Simulation summary

perovskite BaZrO3 with 1 Ca for Ba in 8 formula units, stress-free, space group Pm, pseudocubic axes a ≤ b ≤ c
functional: PBEsol
remark: not checked against measurements; includes local shifts around the defects
mean Zr polar displacement ⟨ua⟩: 0.000 Å
mean polar displacement Δ_Zr along b: 0.045 Å
c component of the average Zr polar displacement: 0.024 Å

perovskite phase of CdZrO3, fully relaxed, R3c, pseudocubic setting, a ≤ b ≤ c
functional: LDA
remark: not checked against measurements
mean Zr polar displacement ⟨ua⟩: 0.106 Å
mean polar displacement Δ_Zr along b: 0.106 Å
c component of the average Zr polar displacement: 0.105 Å
ionic contribution to the polarization based on formal charges: 47.1 μC/cm2

perovskite phase of CaZrO3, (001) film at +3% biaxial strain, space group Cc, pseudocubic axes a ≤ b
functional: LDA
remark: not checked against measurements
mean Zr polar displacement ⟨ua⟩: 0.140 Å
mean polar displacement Δ_Zr along b: 0.140 Å
c component of the average Zr polar displacement: 0.096 Å
ionic contribution to the polarization based on formal charges: 50.1 μC/cm2

Ruddlesden-Popper Sr3Zr2O7, (001) film at 0% biaxial strain, space group Cmc21, the ideal Ruddlesden-Popper cell's axes a ≤ b
functional: PBEsol
remark: not checked against measurements
mean Zr polar displacement ⟨ua⟩: 0.020 Å
mean polar displacement Δ_Zr along b: 0.020 Å
c component of the average Zr polar displacement: 0.000 Å
ionic contribution to the polarization based on formal charges: 6.6 μC/cm2